[DFT-r2SCAN] La3LuSe6(110) slab [Pnnm] (remark: may be polar): surface energy σ = 0.8 J/m²
[r²SCAN+rVV10] Tl2Hg3Se4 [C2/c]: magnetization M = 0.0 Bohr magnetons per atom
[DFT-r2SCAN] Zr4MoZn3 [Im-3m]: density = 7.38 g/cm3, formation energy with respect to competing phases = 32 meV/atom, cohesive energy (E_coh) = 4.34 eV atom⁻¹, density of states at the Fermi level = 1.06 per eV per atom
[DFT-HSE06] Lu2O3 [Ia-3]: calculated band gap = 5.3 eV [experiment: band gap = 5.5 eV]
[r²SCAN+rVV10] Hf4CdGa10Al [P4mm]: magnetization M = 0.0 Bohr magnetons per atom
[DFT-r2SCAN] DyCu2Ga2 [I4/mmm]: formation energy per atom = -0.5 eV atom⁻¹
[r²SCAN0] Ag8Bi7ScF32 [I4/mmm]: formation energy per atom = -2.3 eV atom⁻¹
[r²SCAN+rVV10] Na3SnF7 [Imma]: density = 2.86 g/cm3, formation energy with respect to competing phases = 70 meV/atom, cohesive energy (E_coh) = 4.09 eV atom⁻¹
[DFT-r2SCAN] Ti2TaC3 [P-3m1]: formation energy per atom = -0.9 eV atom⁻¹
[DFT-r2SCAN] monoclinic LaCu6: formation energy per atom = -0.1 eV atom⁻¹
[DFT-r2SCAN] LaCu [Cmcm]: density = 6.73 g/cm3, cohesive energy (E_coh) = 4.06 eV atom⁻¹
[r²SCAN+rVV10] Y2AsO [R-3m]: density = 5.97 g/cm3, formation energy with respect to competing phases = 261 meV/atom, cohesive energy (E_coh) = 5.94 eV atom⁻¹, density of states at the Fermi level = 0.35 per eV per atom
[r²SCAN+rVV10] Ba3CuAu2 [Pnma], (101) surface: surface energy σ = 0.5 J/m²
[r²SCAN+rVV10] Tb4SnSe3 [I4/mmm], neutral Se vacancy, Se-rich growth conditions: formation enthalpy = 4.8 eV
[the study of doping limits (r²SCAN, against HSE06's band edges)] MgGa2SiN4 [I-42m]: n-type dopability limit below the conduction-band minimum (CBM) = 0.39 eV, p-type pinning energy relative to the VBM = 1.71 eV
[r²SCAN+U] Sr7Cu8CoO16 [Cm] (remark: the magnetic order is undecided): magnetization M = 0.1 Bohr magnetons per atom
[DFT-r2SCAN] AlTaO4 [I41md], neutral O vacancy: ΔM_tot per vacancy = 0.00 Bohr magnetons
[r²SCAN+U+rVV10] TiV2O4 [P-1]: magnetization M = 0.0 Bohr magnetons per atom
[DFT-r2SCAN] Cu2ZnSiSe2S2 [P1]: volume per atom = 19 Å³/atom
[HSE06 with spin-orbit coupling] SrMg2Sb2 [P-3m1]: HSE06 direct–fundamental gap difference including SOC = 0.71 eV, spin–orbit lowering of the HSE06 gap Eg = 0.23 eV
[RPBE] Pd3Bi2S2(110) slab [I213]: Ead of H using RPBE = -0.16 eV, RPBE adsorption energy of OOH = 3.529 eV, relative adsorption energy Ead(H) − Ead(OOH) at the RPBE level = -3.69 eV
[DFT-r2SCAN] KGe3As3(001) slab [Pnma]: IP = 3.3 eV
[DFT-r2SCAN] Ga2AlAsTe3 [P1]: magnetization M = 0.0 Bohr magnetons per atom
[a learned potential, on slabs that it relaxed and DFT didn't] Cr8O21 [P-1]: Wulff-averaged surface energy from slabs optimized by a machine learning interatomic potential without DFT relaxation = 0.43 J/m², percentage area of the dominant form in the equilibrium habit, from slabs optimised with a machine-learned interatomic potential and not DFT = 31 %, flatness of the Wulff construction from slabs optimized with a machine-learned interatomic potential and not with DFT = 1.44, equilibrium crystal shape (ECS) elongation from MLFF-relaxed slabs without DFT relaxation = 1.11, ECS sphericity from MLFF-relaxed slabs without DFT relaxation = 0.88
[r²SCAN+rVV10] Ba2SrUO6 [P21/c]: Wulff shape elongation = 1.03, flatness of the equilibrium crystal shape = 1.026, fractional area of the dominant set of symmetry-equivalent faces on the Wulff polyhedron = 29 %, Wulff-shape surface energy Σγ_hkl A_hkl/ΣA_hkl = 1.08 J/m², formation energy of a 5 nm nanoparticle = -3.246 eV atom⁻¹, Wulff shape sphericity Ψ = 0.95
[DFT-HSE06] PbCu2S2 [Pnma]: calculated band gap = 1.2 eV
[DFT-r2SCAN] antiperovskite La3SnC(310) slab (remark: perhaps lowered by a distortion): surface energy σ = 0.9 J/m²
[DFT-PBEsol] MnGa2 [P4/mmm]: shear modulus G = 73 GPa, Young's modulus E = 181 GPa
[DFT-r2SCAN] Sc5Pt6Cd [Immm]: formation energy per atom = -1.2 eV atom⁻¹
[DFT-r2SCAN] YGe3(041) slab [Cmcm]: surface energy σ = 0.9 J/m²
[DFT-r2SCAN] TaMoB2 [Amm2]: bulk modulus B = 312 GPa
[r²SCAN+rVV10] Ag2TeS3 [Cc]: density = 5.39 g/cm3, formation energy with respect to competing phases = -5 meV/atom, cohesive energy (E_coh) = 3.10 eV atom⁻¹